crystal, functional, most stable charge with Fermi level in mid gap [e], highest stable charge [e], lowest stable charge [e]
P substituting for Se beside an empty Se site in the other Se sublayer of an unsupported 2H-WSe2 monolayer, dielectric-dependent range-separated hybrid r2SCAN, -1, 1, -1
a vacancy of S beside a vacancy of S in the same plane in free-standing monolayer 2H-WS2, HSE06, 0.00, 0.00, -1
a vacancy of Mo in free-standing monolayer MoS2 (2H) under 2% biaxial compression, dielectric-dependent range-separated hybrid r2SCAN, 0.00, 1, -2
SH substituting for Se in freestanding monolayer 2H-MoSe2, dielectric-dependent range-separated hybrid r2SCAN, 1, 1, -1